DFT results

Al₅NP₃As [Imm2] was studied in GFN1-xTB (tight binding), where its shear modulus (Hill average) equals 34.55 GPa, its Young's modulus (Hill average) equals 89.39 GPa, its Poisson's ratio (Hill average) equals 0.294, its Vickers hardness (empirical estimate) equals 5.216 GPa, its longitudinal speed of sound in a polycrystal equals 6.617 km/s and its transverse speed of sound in a polycrystal equals 3.576 km/s.